DFT results

compound; space group; theory; result
zinc metavanadate; No. 6; DFT-r2SCAN; "electronic permittivity 4.24; lowest optical vibration 107 cm⁻¹; highest vibration at Γ, with the longitudinal shift 1083 cm⁻¹; largest principal refractive index 2.18; largest principal Born charge of V 6.04 e"
HoPb2SbO6; No. 14; DFT-r2SCAN; "electronic permittivity 5.26; lowest optical vibration at Γ -5 cm⁻¹; highest vibration at Γ, with the longitudinal shift 745 cm⁻¹"
schiavinatoite (NbBO4); -; DFT-r2SCAN; electronic permittivity 5.45
ZnLiNaTe2; No. 119; DFT-r2SCAN; electronic permittivity 6.08
RuAsTe; No. 14; DFT-r2SCAN; "electronic permittivity 21.10; lowest optical vibration 96 cm⁻¹; highest vibration at Γ, with the longitudinal shift 287 cm⁻¹; mean Born charge of Ru -6.07 e; largest principal refractive index 4.70"
InB5O10H2; No. 5; DFT-r2SCAN; "electronic permittivity 2.97; lowest optical vibration at Γ 167 cm⁻¹; highest vibration at Γ, with the longitudinal shift 2235 cm⁻¹; mean frequency of the polar vibrations 310 cm⁻¹"
HgCs6Se4; No. 186; DFT-r2SCAN; electronic permittivity 4.10
lithium thulium oxide; No. 141; DFT-r2SCAN; "electronic permittivity 3.51; lowest optical vibration 120 cm⁻¹; highest vibration at Γ, with the longitudinal shift 696 cm⁻¹; frequency of Li in step with its own copies 290 cm⁻¹"
InCd2AgS4; No. 31; DFT-r2SCAN; "electronic permittivity 5.86; lowest optical vibration 34 cm⁻¹; highest vibration at Γ, with the longitudinal shift 334 cm⁻¹; largest principal refractive index 2.43; mean Born charge of In 2.80 e"
BiBa2BrCl6; No. 71; DFT-r2SCAN; electronic permittivity 4.15
SrCs3Cl5; No. 8; DFT-PBEsol; "electronic permittivity 2.72; lowest optical vibration at Γ 34 cm⁻¹; highest vibration at Γ, with the longitudinal shift 204 cm⁻¹"
InNaCs2F6; No. 225; DFT-r2SCAN; "electronic permittivity 2.27; lowest optical vibration at Γ 76 cm⁻¹; highest vibration at Γ, with the longitudinal shift 479 cm⁻¹"
Ga3Ba3SbSi2O14; No. 150; DFT-r2SCAN; "electronic permittivity 3.21; lowest optical vibration at Γ 80 cm⁻¹; highest vibration at Γ, with the longitudinal shift 1026 cm⁻¹; mean frequency of the polar vibrations 130 cm⁻¹"
KI3Cl2; C2; DFT-r2SCAN; electronic permittivity 4.00
red zinc diphosphide; -; DFT-r2SCAN; "electronic permittivity 9.04; lowest optical vibration at Γ 60 cm⁻¹; highest vibration at Γ, with the longitudinal shift 481 cm⁻¹"
ZnThPN; No. 166; DFT-PBEsol; "electronic permittivity 11.48; lowest optical vibration at Γ 74 cm⁻¹; highest vibration at Γ, with the longitudinal shift 595 cm⁻¹; mean frequency of the polar vibrations 220 cm⁻¹"
NdScO3; Pnma; DFT-r2SCAN; "electronic permittivity 4.53; lowest optical vibration at Γ 91 cm⁻¹; highest vibration at Γ, with the longitudinal shift 669 cm⁻¹; mean frequency of the polar vibrations 205 cm⁻¹"
Nd2TiO2N2; Cmce; DFT-r2SCAN; "electronic permittivity 8.62; lowest optical vibration -43 cm⁻¹; highest vibration at Γ, with the longitudinal shift 853 cm⁻¹; largest principal refractive index 3.20; largest principal Born charge of Ti 9.34 e"
thallium tetrachloroaurate; No. 15; DFT-r2SCAN; electronic permittivity 4.49
AgReO4; I41/a; DFT-r2SCAN; electronic permittivity 4.52
Li2GeTeO6; No. 146; DFT-r2SCAN; "electronic permittivity 3.32; lowest optical vibration 170 cm⁻¹; highest vibration at Γ, with the longitudinal shift 758 cm⁻¹; frequency of Li in step with its own copies 335 cm⁻¹"
copper germanium sulfide; No. 36; DFT-r2SCAN; "electronic permittivity 10.22; lowest optical vibration at Γ 65 cm⁻¹; highest vibration at Γ, with the longitudinal shift 418 cm⁻¹; polar coupling factor 1/ε∞ − 1/ε0 0.0170"
Ti2BiRbO6; No. 38; DFT (LDA); "electronic permittivity 5.73; lowest optical vibration at Γ 69 cm⁻¹; highest vibration at Γ, with the longitudinal shift 888 cm⁻¹"
SnInCsTe4; No. 82; DFT-r2SCAN; "electronic permittivity 5.87; lowest optical vibration -23 cm⁻¹; highest vibration at Γ, with the longitudinal shift 206 cm⁻¹"